DFT results

At the r²SCAN+rVV10 level, the (10-14) surface of Ba2AuO2I (space group R-3m) shows an ionisation energy of 4.36 eV.